Calculated properties

Formula  Space group  Case  Functional  Remark  Result
ZrWV₂C₄  C2/m  -  PBEsol  -  lowest zone-center optical phonon frequency (negative if imaginary) 76.86 cm-1
Sr₄In₂Zn₆Sn₃Ge₅  Fmm2  -  r2SCAN  -  unit-cell parameter a 9.162 Å; b-axis length 9.275 Å; lattice parameter c 21.77 Å; theoretical density 6.074 g/cm3; mean distance to the closest neighbouring atom 2.778 Å; minimum distance from Zn to its nearest neighbors 2.465 Å
YFe₂Al₂  I4/mmm  -  PBEsol  -  atomic volume 15.9 Å³/atom
Ba5In  P4/mmm  -  TPSS  -  electronic DOS in a window of about ±0.2 eV centered on the Fermi energy 1.514 states/eV per atom
PtMnPb2O6  R-3  -  r2SCAN  -  net spin moment 0.30 μ_B/atom
C₈H₃₂N₄O₁₆P₄  I4̄  under 1 GPa pressure  r2SCAN+D3(BJ)  -  me* 1.08 m₀
Nb11Ta  Cmmm  at 3 GPa  HSE06  -  calculated band gap 0.00 eV
Au2MgSiS3Se  Cm  -  evGW0@r2SCAN  -  calculated band gap 2.21 eV
Pb₄HgTe₅  I4/mmm  biaxially strained by -2% in the (001) plane  r2SCAN  -  electronic DOS in a window of about ±0.2 eV centered on the Fermi energy 0.280 states/eV per atom; E_strain 9.409 meV per atom; average in-plane stress (tensile positive) -1.929 GPa
HfPo  P6₃/mmc  -  PBEsol+SOC  doubtful  ⟨vF⟩ 3.513 10⁵ m/s
TlInS  C2/m  -  r2SCAN  -  theoretical density 6.838 g/cm3; mean distance to the closest neighbouring atom 2.746 Å; unit-cell parameter a 13.15 Å; b-axis length 4.006 Å; lattice parameter c 7.465 Å; ∠(a, c) of the conventional cell 119.8 °
SrCaIrPtSn₄  Amm2  biaxially strained by +1% in the (001) plane  HISS  -  electronic DOS in a window of about ±0.2 eV centered on the Fermi energy 0.292 states/eV per atom; E_strain 3.004 meV per atom; average in-plane stress (tensile positive) 1.957 GPa
HgInPb  C2/m  -  TM  -  electronic DOS in a window of about ±0.2 eV centered on the Fermi energy 0.453 states/eV per atom
Fe₃Pt₄Ga  Pmmm  -  PET-OMat-S (machine-learned potential)  without LO-TO splitting  highest-frequency Γ mode without LO–TO splitting 251 cm-1
C₁₀H₈BrN₃O₂  P2₁/m  biaxially strained by +2% in the (001) plane  HSE06+D3(BJ)  doubtful: the result may have an error that comes from the set-up or the analysis  hole effective mass (harmonic mean over directions) 4.493 m₀
Hg₂Zn₄SSe₅  Cm  -  HSE06  -  calculated Eg^dir 1.379 eV
Au₂SnBi  P6̄m2  P6̄m2 ordering, 50% unlike pairs  r2SCAN  -  electronic DOS in a window of about ±0.4 eV centered on the Fermi energy 0.392 states/eV per atom; ΔE vs. P3m1 order 0.682 meV per atom
ZrCrSb  Pnma  +1.6% uniaxial strain along [010], other dimensions held  r2SCAN  -  largest atomic spin magnetic moment 3.484 μ_B; E_strain 2.739 meV per atom; σ (uniaxial, tension positive) 2.711 GPa
ordered Mo₀.₇₅W₀.₂₅Se₂  Pm  -  rev-vdW-DF2  -  ΔE vs. R3m order 0.480 meV per atom
Zr₅Sn₂C₃  R3̄m  -  r2SCAN  -  electronic DOS in a window of about ±0.2 eV centered on the Fermi energy 0.275 states/eV per atom
MnCu3Al2  P4/mmm  -  PBEsol  not the ground state  electronic DOS in a window of about ±0.2 eV centered on the Fermi energy 0.400 states/eV per atom; spin polarization near the Fermi level -29.75 %; largest atomic spin magnetic moment 3.462 μ_B; orbital moment of the most magnetic element 0.004 μ_B
Y6Al2O  Fm-3m  -  MACE-MPA-0 (machine-learned potential)  -  lowest zone-center optical phonon frequency (negative if imaginary) 20.55 cm-1
CuInSn  R3m  -  PBEsol  -  atomic volume 20.9 Å³/atom
MnFe₁₄Co  Cmmm  ε_[100] = +1%, uniaxial  PET-OMat-S (machine-learned potential)  -  E_strain 0.553 meV per atom; σ (uniaxial, tension positive) 1.520 GPa